First-principles data

orthorhombic AlB24Ga5Mo12Ta6 (space group Pmm2) | r2SCAN | volume 10.3 Å³ per atom
monoclinic As2S2Sr5 (space group P21/c) | r2SCAN+rVV10 | volume 29.1 Å³ per atom
orthorhombic Cs3Na2P3Si (space group Cmce) | LAK | volume 29.8 Å³ per atom
tetragonal CaGe2InRu (space group P42/mmc) | r2SCAN | volume 20.1 Å³ per atom